Compound & Symmetry & Case & Theory & Remark & Result & lab value \\
\hline
LiIn3 & I4/mmm & - & DFT-r2SCAN & - & density of states within about 0.2 eV of the Fermi level 0.337 states/eV per atom; mean Fermi velocity 12.16 10⁵ m/s & - \\
ordered InP$_{0.5}$Sb$_{0.5}$ & R3m, No. 160 & under an applied pressure of 6 GPa & WC & - & density of states within about 0.2 eV of the Fermi level 0.040 states/eV per atom & - \\
InAlNSb & R3m, No. 160 & - & rev-vdW-DF2 & - & density of states within about 0.2 eV of the Fermi level 0.408 states/eV per atom & - \\
IrPt$_2$Fe & Pmmm, No. 47 & - & PBEsol+SOC & not the ground state & density of states within about 0.2 eV of the Fermi level 1.238 states/eV per atom; largest spin moment on one atom 2.863 μB; largest orbital moment on one atom, in size 0.046 μB & - \\
YMoC$_2$ & P6$_3$/mmc, No. 194 & - & DFT-r2SCAN & - & density of states within about 0.2 eV of the Fermi level 0.414 states/eV per atom & - \\
BaCuZn$_2$Ga & Imm2, No. 44 & lattice parameters set to BaAgZn$_2$Ga values & vdW-DF3-opt1 & - & density of states within about 0.2 eV of the Fermi level 0.517 states/eV per atom & - \\
InGa3BSb5 & R3m & - & DFT-PBEsol & - & density of states within about 0.2 eV of the Fermi level 0.073 states/eV per atom & - \\
InGeGaTe$_3$ & I4mm, No. 107 & (100)-plane biaxial strain: +1% & DFT-PBEsol & doubtful: the average over energy may be far from the value at the Fermi level itself, and can even change the other way & density of states within about 0.2 eV of the Fermi level 0.360 states/eV per atom & - \\
BaCd$_5$ & P6/mmm, No. 191 & - & DFT-r2SCAN & doubtful & density of states within about 0.2 eV of the Fermi level 0.413 states/eV per atom & - \\
rocksalt TiN & Fm$\bar{3}$m, No. 225 & (111)-plane biaxial strain: -1% & DFT-PBEsol & - & density of states within about 0.2 eV of the Fermi level 0.397 states/eV per atom; mean Fermi velocity 7.337 10⁵ m/s; energy relative to the unstrained cell 3.455 meV/atom; mean in-plane stress, positive in tension -6.016 GPa & - \\
full-Heusler ZrRu$_2$Sn & - & - & DFT-r2SCAN & - & density of states within about 0.2 eV of the Fermi level 0.087 states/eV per atom & - \\
MoGeSi & C2/c, No. 15 & lattice parameters set to TiGeSi values & optB88-vdW & - & density of states within about 0.2 eV of the Fermi level 0.195 states/eV per atom & - \\
hcp Mg & P63/mmc & -3.6% uniaxial strain along [11-20] & r²SCAN+D3(BJ) & - & density of states within about 0.2 eV of the Fermi level 0.349 states/eV per atom; mean Fermi velocity 9.467 10⁵ m/s; Drude plasma energy (mean over directions) 7.408 eV; resistivity times mean free path, ρλ (mean over directions) 10.56 10⁻¹⁶ Ω m²; uniaxial stress, positive in tension -2.423 GPa & - \\
Au & Fm$\bar{3}$m, No. 225 & - & WC & - & density of states within about 0.2 eV of the Fermi level 0.277 states/eV per atom; mean Fermi velocity 13.74 10⁵ m/s; Drude plasma energy (mean over directions) 9.025 eV; resistivity times mean free path, ρλ (mean over directions) 8.416 10⁻¹⁶ Ω m² & plasma energy 8.7 eV \\
YPd$_2$Al & P6$_3$/mmc, No. 194 & shear strain of +2.25% between the [11$\bar{2}$0] and [1$\bar{1}$00] directions & WC & - & density of states within about 0.2 eV of the Fermi level 0.567 states/eV per atom & - \\
CoPt$_2$Cu & P4/mmm, No. 123 & - & DFT-r2SCAN & - & density of states within about 0.2 eV of the Fermi level 0.642 states/eV per atom; mean Fermi velocity 4.989 10⁵ m/s; spin polarisation near the Fermi level -47.77 %; largest spin moment on one atom 2.224 μB & - \\
PtAg$_3$ & Pm$\bar{3}$m, No. 221 & +2% biaxial (111) strain at constant perpendicular cell length & mBEEF & - & density of states within about 0.2 eV of the Fermi level 0.294 states/eV per atom; mean Fermi velocity 9.506 10⁵ m/s; energy relative to the unstrained cell 11.05 meV/atom; mean in-plane stress, positive in tension 5.038 GPa & - \\
ZnSn$_4$SeTe$_4$ & I4mm, No. 107 & - & DFT (LDA) & - & density of states within about 0.2 eV of the Fermi level 0.168 states/eV per atom & - \\
MgTiN$_2$ & I4$_1$/amd, No. 141 & lattice parameters set to MgTaN$_2$ values & DFT (LDA) & - & density of states within about 0.2 eV of the Fermi level 0.029 states/eV per atom & - \\
WRhPtNi & I$\bar{4}$m2, No. 119 & - & DFT-PBEsol & - & density of states within about 0.2 eV of the Fermi level 0.638 states/eV per atom; mean Fermi velocity 4.031 10⁵ m/s; shear modulus (Hill average) 141.1 GPa; Young's modulus (Hill average) 367.2 GPa; elastic constant C11 418.8 GPa; elastic constant C12 256.6 GPa & - \\
Sc$_3$Ru$_2$Al & P4/mmm, No. 123 & - & DFT-PBEsol & - & density of states within about 0.2 eV of the Fermi level 0.514 states/eV per atom; shear modulus (Hill average) 57.82 GPa; Young's modulus (Hill average) 149.6 GPa; elastic constant C11 218.0 GPa; elastic constant C12 79.15 GPa; elastic constant C13 86.81 GPa & - \\
Ti$_3$Sn & Pm$\bar{3}$m, No. 221 & (001)-plane biaxial strain: -0.8% & r²SCAN+SOC & - & density of states within about 0.2 eV of the Fermi level 1.255 states/eV per atom; mean Fermi velocity 2.093 10⁵ m/s; energy relative to the unstrained cell 0.575 meV/atom; mean in-plane stress, positive in tension -0.596 GPa & - \\
Sr2AuSb & R-3m & on the lattice of Sr2AuAs & TPSS & - & density of states within about 0.2 eV of the Fermi level 0.325 states/eV per atom; mean Fermi velocity 2.114 10⁵ m/s & - \\
V$_4$GePN$_2$ & P$\bar{6}$m2, No. 187 & - & DFT-r2SCAN & - & density of states within about 0.2 eV of the Fermi level 0.670 states/eV per atom & - \\
RuSi & Immm & - & DFT-r2SCAN & - & density of states within about 0.2 eV of the Fermi level 0.392 states/eV per atom; mean Fermi velocity 4.607 10⁵ m/s & - \\
NiZn4Cu2 & I4/mmm & on the lattice of NiAu4Cu2 & vdW-DF-cx & - & density of states within about 0.2 eV of the Fermi level 0.358 states/eV per atom; largest spin moment on one atom 0.000 μB & - \\
NiAlCu$_2$ & I$\bar{4}$m2, No. 119 & - & DFT-HSE06 & - & density of states within about 0.2 eV of the Fermi level 0.319 states/eV per atom; mean Fermi velocity 9.582 10⁵ m/s & - \\
Sn$_3$S$_3$Se$_2$Te & P3m1, No. 156 & lattice parameters set to Zr$_3$S$_3$Se$_2$Te values & optB88-vdW & - & density of states within about 0.2 eV of the Fermi level 0.175 states/eV per atom & - \\
Zr2TiSn & P4/mmm & - & WC & - & density of states within about 0.2 eV of the Fermi level 1.277 states/eV per atom; mean Fermi velocity 2.543 10⁵ m/s & - \\
LuAl$_2$Si$_2$ & P$\bar{3}$m1, No. 164 & (0001)-plane biaxial strain: +1.6% & mBEEF & - & density of states within about 0.2 eV of the Fermi level 0.265 states/eV per atom; energy relative to the unstrained cell 7.367 meV/atom; mean in-plane stress, positive in tension 4.445 GPa & - \\
TaSnSe$_2$ & P$\bar{6}$m2, No. 187 & under uniaxial strain of -1.5% in the [1$\bar{1}$00] direction & DFT-PBEsol & - & density of states within about 0.2 eV of the Fermi level 0.394 states/eV per atom; mean Fermi velocity 5.160 10⁵ m/s; energy relative to the unstrained cell 1.981 meV/atom; uniaxial stress, positive in tension -1.904 GPa & - \\
PdSnBi$_2$ & Cmmm, No. 65 & - & DFT-PBEsol & - & density of states within about 0.2 eV of the Fermi level 0.570 states/eV per atom; shear modulus (Hill average) 10.50 GPa; Young's modulus (Hill average) 29.77 GPa; Poisson's ratio (Hill average) 0.417; longitudinal speed of sound in a polycrystal 2.723 km/s; transverse speed of sound in a polycrystal 1.025 km/s & - \\